Calculations on Ag2InF5 [Cmcm] (-0.5% biaxial strain in the (010) plane) with r²SCAN yield a longest center-to-vertex distance in the F coordination polyhedron of 2.410 Å.
Calculations on the La-Au-Al compound LaAu<sub>4</sub>Al<sub>3</sub> [P4/mmm, No. 123] (at the lattice parameters of LaAu<sub>4</sub>Ga<sub>3</sub>) with HSE yield a theoretical band-gap energy of 0.0 eV.